{"compound": "ordered Ge1.5Si3.5C", "space_group": "P3m1", "system": "indium substitutional on germanium (next to 1 Ge and 3 Si), site fraction 1/12", "method": "HSE06", "DOS near EF (about ±0.4 eV) [states/eV per atom]": 0.075}
{"compound": "BaIrIn2", "space_group": "Cmcm", "system": "(110) surface, 4.1 Å film", "method": "r2SCAN", "avg. NN distance rNN [Å]": 2.774, "vertical distance between the film's topmost and bottommost nuclei [Å]": 2.964, "min. internuclear distance [Å]": 2.638}
{"compound": "strontium hafnium oxide", "space_group": "Pnma", "system": "potassium substitutional on strontium, site fraction 1/8", "method": "MACE-MPA-0 (machine-learned potential)", "ΔE_sub [eV]": 3.27}
{"compound": "GaPtNb6 (100)", "space_group": "I4/mmm", "system": "t_film = 11.9 Å", "method": "PBEsol", "WF [eV]": 4.67}
{"compound": "Sn4Ag3MgBa2", "space_group": "C222", "system": "arsenic substitutional on tin (site 1 of 3), site fraction 1/12", "method": "r2SCAN", "ΔE_sub [eV]": -0.04}
{"compound": "InGa2PSb2", "space_group": "Cm", "system": "(010) surface, 8.5 Å film", "method": "HSE06", "VBM depth below vacuum [eV]": 5.09}
{"compound": "ZnCuNiZr", "space_group": "F-43m", "system": "neutral missing copper atom, 32-atom cell, chemical potentials of the pure elements", "method": "r2SCAN-L", "remark": "doubtful: it includes the strain energy of another functional's geometry", "defect formation energy [eV]": 0.16}
{"compound": "Ta2Cr2C3 (001)", "space_group": "C2/m", "system": "t_film = 9.7 Å", "method": "HISS", "DOS near EF (about ±0.2 eV) [states/eV per atom]": 0.245, "spin polarisation in the vicinity of the Fermi level [%]": 1.84, "maximum spin magnetic moment on a single atom [μB]": 2.424}
{"compound": "AgPd", "space_group": "P-6m2", "method": "PBEsol", "formation energy from the elements [eV atom⁻¹]": -0.04}
{"compound": "Mo4VSi10", "space_group": "I4/mmm", "system": "arsenic substitutional on silicon (site 1 of 5), with 5% arsenic", "method": "HSE06", "DOS near EF (about ±0.4 eV) [states/eV per atom]": 0.129}
{"compound": "zinc-blende beryllium monosulfide", "method": "r2SCANh", "computed max. energy gap near EF [eV]": 4.165, "computed ε(lowest unoccupied) − ε(highest occupied) [eV]": 4.165, "experiment": "band gap 5.5 eV"}
{"compound": "InLaCa2Se4", "space_group": "P2/m", "method": "HSE06", "hole eff. mass (directional harmonic avg.) [m_e]": 0.475}
{"compound": "GaYF6", "space_group": "Fm-3m", "method": "SevenNet-l3i5 (machine-learned potential)", "bulk modulus B [GPa]": 91}
{"compound": "Pb3BaSeS3", "space_group": "I4/mmm", "method": "HSE06", "remark": "doubtful: the cell and its end members may not have kept one structure", "mixing energy relative to BaPb3S4 and BaPb3Se4 in the P4/mmm structure [meV per atom]": 1.211}
{"compound": "SnIn2Ni6Sb", "space_group": "Pmm2", "system": "neutral missing nickel atom (next to 2 In, 6 Ni, 2 Sb and 1 Sn), 30-atom cell, chemical potentials of the pure elements", "method": "OFR2", "remark": "doubtful: it includes the strain energy of another functional's geometry", "defect formation energy [eV]": -0.37}
{"compound": "ordered MgSe0.5Te0.5 (11-20)", "space_group": "R3m", "system": "t_film = 6.6 Å", "method": "revTPSS", "remark": "doubtful: it includes the strain energy of another functional's geometry", "specific surface energy [J m⁻²]": 0.40}